Computed values

formula	case	theory	result
second intermediate in the aqueous cleavage of the In-O bond of In(OH)2(H2O)-OSi(OH)3 (a cluster model of a silicate of In) by H3PO4	3 further explicit waters, etchant at 1 mol/L, a path on which the metal first binds the new group; at this point: with the bond whole and a new group other than water on the metal	ωB97M-V/SMD//B3LYP-D4	Wiberg index of the scissile In–O bond to the leaving group 0.27; IAO partial charge of the central In 1.59 e; IAO charge q(O) of the leaving atom -0.89 e
the third transition state in the aqueous cleavage of the In-O bond of InF2(H2O)-OIn(OH)2(H2O) (a cluster model of In2O3) by HF2⁻	3 further explicit waters, etchant at 1 mol/L, a path on which the metal first binds the new group; at this point: 2 H transfers	ωB97M-V/SMD//B3LYP-D4	Wiberg index of the scissile In–O bond to the leaving group 0.27; IAO partial charge of the central In 1.63 e; IAO charge q(O) of the leaving atom -0.78 e
second intermediate in the aqueous cleavage of the In-O bond of In(OH)2(H2O)-OSi(OH)3 (a cluster model of a silicate of In) by HCl	3 further explicit waters, etchant at 1 mol/L, its parts already together, a path on which the metal first binds the new group; at this point: with the bond whole and a new group other than water on the metal	ωB97M-V/SMD//B3LYP-D4	Wiberg index of the scissile In–O bond to the leaving group 0.23; IAO partial charge of the central In 1.45 e; IAO charge q(O) of the leaving atom -0.88 e; In-Cl WBO (newly formed bond) 0.64
second transition state of In-O bond rupture in the wet etching of In2O3 by aqueous HF2⁻ (cluster model In(OH)F(H2O)-OIn(OH)2(H2O))	3 further explicit waters, etchant at 1 mol/L, a path on which the metal first binds the new group; at this point: In-F forms	ωB97M-V/SMD//B3LYP-D4	Wiberg index of the scissile In–O bond to the leaving group 0.38; IAO partial charge of the central In 1.61 e; IAO charge q(O) of the leaving atom -0.91 e; forming-bond In–F Wiberg index 0.10